Simulation summary

formula & symmetry & case & method & force from third-order IFCs as % of that from second-order IFCs at classical thermal displacements & percentage of the inverse lifetime of heat-carrying phonons due to four-phonon collisions & 100 × κC/(κP + κC) \\
\hline
tetragonal PuF5 & I4/m & temp. 300 K & r2SCAN+rVV10 & 18 & 26 & 15 \\
tetragonal ordered SrSe0.25S0.75 & P4/mmm & temp. 600 K & r2SCAN+rVV10 & 25 & 14 & 5 \\
trigonal SrRu2O6 & P-31m & temp. 600 K & r²SCAN & 23 & 12 & 11 \\
monoclinic SbF5 & C2/c & temp. 300 K & r2SCAN+rVV10 & 16 & 28 & 16 \\
tetragonal ordered Hf0.5Zr0.5O2 & I4_1/a & temp. 300 K & r²SCAN & 13 & 14 & 22 \\
cubic CoSc2O4 & Fd-3m & temp. 600 K & r2SCAN+U & 22 & 9 & 8 \\
antifluorite Li2Te & - & temp. 300 K & r²SCAN & 29 & 14 & 2 \\
monoclinic CaFe2Si4O12 & C2 & temp. 300 K & r2SCAN+U & 13 & 8 & 8 \\